Simulation summary

HSE06 predicts that the $\mathrm{Li_{Zn}}$–$\mathrm{S_{O}}$ pair in wurtzite zinc(II) oxide (charge 0, spin 1/2, about Cs symmetry, nucleus: S with 3 Zn at 2.28 to 2.30 Å and 1 Li at 2.43 Å, part of the defect and with the most spin) (remark: this charge is never the stable one; the isotropic part lacks core polarization) has an isotropic ³³S hyperfine coupling a of 17.4 MHz and an axial ³³S hyperfine coupling b (A∥ = a + 2b) of 62.1 MHz.
r2SCAN on HSE06 geometries gives S on C's site next to interstitial C in C (space group Fd-3m) (charge +1, spin 1/2, about C1 symmetry, nucleus: S with 5 C at 1.65 to 1.78 Å, part of the defect, 2.79 Å from the atom with the most spin) (remark: the isotropic part lacks core polarization) an isotropic ³³S hyperfine coupling a of -1.50 MHz and an axial ³³S hyperfine coupling b (A∥ = a + 2b) of 0.91 MHz.
HSE06 predicts that the $\mathrm{N_{P}}$–$\mathrm{S_{P}}$ pair in zinc-blende gallium(III) phosphide (charge 0, spin 1/2, about Cs symmetry, nucleus: S with 4 Ga at 2.40 to 2.59 Å, part of the defect, 2.59 Å from the atom with the most spin) (remark: this charge is never the stable one; the isotropic part lacks core polarization) has an isotropic ³³S hyperfine coupling a of 86.3 MHz and an axial ³³S hyperfine coupling b (A∥ = a + 2b) of 2.39 MHz.
DD-PBE0 on HSE06 geometries gives the $\mathrm{S_{C}}$–$\mathrm{N_{i}}$ pair in 4H-carborundum (space group P6$_3$mc) (4H polytype, charge 0, spin 1/2, on the hexagonal site of C, about C1 symmetry, nucleus: S with 1 N at 1.59 Å and 3 Si at 2.07 to 2.37 Å, part of the defect, 2.14 Å from the atom with the most spin) (remark: this charge is never the stable one; the isotropic part lacks core polarization) an isotropic ³³S hyperfine coupling a of 34.3 MHz and an axial ³³S hyperfine coupling b (A∥ = a + 2b) of 2.11 MHz.
DD-PBE0 on HSE06 geometries predicts that the $\mathrm{S_{N}}$–$\mathrm{Zn_{Al}}$ pair in wurtzite aluminium nitride (charge +1, spin 1/2, about Cs symmetry, nucleus: S with 3 Al at 2.19 to 2.27 Å and 1 Zn at 2.23 Å, part of the defect, 3.22 Å from the atom with the most spin) (remark: the isotropic part lacks core polarization) has an isotropic ³³S hyperfine coupling a of 2.72 MHz and an axial ³³S hyperfine coupling b (A∥ = a + 2b) of 5.52 MHz.
DD-PBE0 on HSE06 geometries gives the $\mathrm{Fe_{Ga}}$–$\mathrm{S_{N}}$ pair in wurtzite gallium(III) nitride (space group P6$_3$mc) (charge 0, spin 2, about Cs symmetry, nucleus: S with 3 Ga at 2.23 to 2.24 Å and 1 Fe at 2.29 Å, part of the defect, 2.29 Å from the atom with the most spin) (remark: the isotropic part lacks core polarization) an isotropic ³³S hyperfine coupling a of 12.0 MHz and an axial ³³S hyperfine coupling b (A∥ = a + 2b) of 1.12 MHz.
HSE06 predicts that B on Ge's site next to S on Ge's site in diamond-cubic Ge (space group Fd-3m) (at the measured lattice, charge 0, spin 1/2, about Cs symmetry, nucleus: S with 1 B at 2.01 Å and 2 Ge at 2.46 Å, part of the defect, 2.96 Å from the atom with the most spin) (remark: the isotropic part lacks core polarization) has an isotropic ³³S hyperfine coupling a of 107 MHz and an axial ³³S hyperfine coupling b (A∥ = a + 2b) of 9.34 MHz.